First-principles data

With r2SCAN meta-GGA, we obtain for a Fe_Al center (5-fold site) in andalusite (Al2SiO5) (1 in 16) a net spin moment of the cell of 5 μB and a largest spin moment on one atom of 3.964 μB.